DFT results

crystal; space group; system; method; result; measured
CaCr₃O₄; Pm3̄n; -; r2SCAN+U; "largest atomic magnetic moment 2.83 μB; μ_0M_s 0.00 T; energy of the lowest non-ferromagnetic order relative to the ferromagnetic state -345 meV per magnetic atom"; -
NpNi4Cd; F-43m; -; r²SCAN; "average binding energy E_b of H in the voids of the host lattice 0.11 eV atom⁻¹; volume expansion upon H insertion 6.0 %; hydrogen uptake in atoms per formula unit 1; decomposition energy after filling with hydrogen (negative if stable) 38 meV/atom; mean binding energy of the H atoms taken up on filling 0.11 eV"; -
rhenium (Re); Pm3̄n; non-spin-polarized; PBE; K_0 356 GPa; Re (hcp, P63/mmc): bulk modulus = 372 GPa
ZnIn₂At₄; P2₁; -; HSE06; calculated electronic band gap 2.15 eV; -